SCAN+rVV10 predicts that YAg4In (space group F-43m) (remark: doubtful: the average over energy may be far from the value at the Fermi level itself, and can even change the other way) has a DOS within ~0.2 eV of E_F of 0.126 states/eV per atom.

PBEsol gives WVGe2Si2 (space group Amm2, #38) (remark: without LO-TO splitting) a highest phonon wavenumber at q = 0 (without LO–TO splitting) of 371 1/cm.